When C₂H₅N₇O₄ (P2₁/c, monoclinic) is calculated with HSE06+D3(BJ), the calculated band gap is 3.40 eV. We ran PBEsol on SbNi₂GaO₆ (R3, rhombohedral) and found that its calculated band gap is 0.23 eV. When AlGa₂ScN₄ (Pm, monoclinic) (sheared by +6.75% between the [100] and [010] axes) is calculated with LDA, the calculated band gap is 2.59 eV. We ran PBEsol on WMn4 (I4/m) and found that its calculated band gap is 0.00 eV. When V₂Hf₃C₃N₂ (I4/mmm, tetragonal) is calculated with HSE06, the calculated band gap is 0.00 eV. When Rh₈Mo (I4/mmm, tetragonal) (under biaxial strain of -3% in the (001) plane) is calculated with AM05, the calculated band gap is 0.00 eV. We ran B3LYP on TaScO₄ (Cmmm, orthorhombic) (uniaxial strain ∥ [010]: +2%, transverse dimensions constant) and found that its calculated band gap is 4.11 eV. When Pb₂ZnFeO₆ (R3, rhombohedral) (+3% [0001] uniaxial strain) is calculated with HSE06, the calculated band gap is 0.00 eV.